Calculated properties

orthorhombic C1 P4 Sn2 (space group Aea2) by vdW-DF2 => energy of formation 0.3 eV per atom
tetragonal LaNbO4 by HSE06 => energy of formation -3.3 eV per atom
Ta4CuNiAl4 (space group Amm2) by PET-OMat-S (machine-learned potential) => energy of formation -0.3 eV per atom
tetragonal Au2 Si1 Te4 Zn1 (space group I-4) by MS0 => energy of formation -0.1 eV per atom
Ba2Al2O5 (space group C2/m) by LDA (remark: doubtful: it includes the strain energy of another functional's geometry) => energy of formation -3.3 eV per atom
trigonal B4 In2 P3 Sb3 (space group P3m1) by r2SCAN => energy of formation 0.1 eV per atom
tetragonal ordered Nb2Te0.75S0.25 (space group I4mm) by r²SCAN+D3(BJ) => energy of formation -0.5 eV per atom
tetragonal Co2 Fe1 Ni1 Zr8 (space group P422) by r2SCAN => energy of formation -0.2 eV per atom